DFT results

r2SCAN meta-GGA run on hafnium germanate(101) surface (I41/a, tetragonal), d_slab = 8.8 Å finished: E_surf = 1.80 J/m^2
r2SCAN+rVV10 run on Pb3CdS4(100) surface (Imm2, orthorhombic), d_slab = 6.1 Å finished: E_surf = 0.77 J/m^2
EAM (force field) run on Co2Pd3Ni4 (C2/m), (001) surface, 11.0 Å film finished: E_surf = 1.75 J/m^2
rev-vdW-DF2 run on SrY4In5 (P4/mmm), (101) surface, 11.1 Å film (remark: doubtful: it includes the strain energy of another functional's geometry) finished: E_surf = 1.16 J/m^2
EAM (force field) run on CoAgAl2(100) surface (I-4m2, tetragonal), d_slab = 9.1 Å finished: E_surf = 1.20 J/m^2
GGA-PBEsol run on InTeS(010) surface (P21/c, monoclinic), d_slab = 10.4 Å finished: E_surf = 0.23 J/m^2
SevenNet-l3i5 (machine-learned potential) run on Pt5Al(100) surface (C2/m, monoclinic), d_slab = 11.5 Å finished: E_surf = 1.36 J/m^2
SevenNet-0 (machine-learned potential) run on NbRu3(100) surface (I4/mmm, tetragonal), d_slab = 3.8 Å finished: E_surf = 2.34 J/m^2
PET-OMat-S (machine-learned potential) run on SrTaIr2Al(100) surface (I-4m2, tetragonal), d_slab = 6.3 Å finished: E_surf = 1.44 J/m^2
GGA-PBEsol run on Nb5Cr4Al (P4/mmm), (110) surface, 8.8 Å film finished: E_surf = 2.57 J/m^2
r2SCAN meta-GGA run on Pd5S2(001) surface (C2/c, monoclinic), d_slab = 13.4 Å finished: E_surf = 0.82 J/m^2
r2SCAN+SOC run on Sc2Au3In(10-10) surface (P-3m1, trigonal), d_slab = 8.2 Å (remark: doubtful: it includes the strain energy of another functional's geometry) finished: E_surf = 1.17 J/m^2
HSE06 hybrid DFT run on SrAuBi2(100) surface (P4/nmm, tetragonal), d_slab = 4.7 Å (remark: doubtful: it includes the strain energy of another functional's geometry) finished: E_surf = 0.40 J/m^2
GGA-PBEsol run on ScMn2Al5(100) surface (I4/mmm, tetragonal), d_slab = 7.8 Å finished: E_surf = 1.90 J/m^2
BLYP run on CaRuCoSi2 (I-4m2), (100) surface, 12.0 Å film (remark: doubtful: it includes the strain energy of another functional's geometry) finished: E_surf = 1.37 J/m^2
SevenNet-l3i5 (machine-learned potential) run on Bi2InO4F (C2/m), (010) surface, 6.8 Å film finished: E_surf = 0.66 J/m^2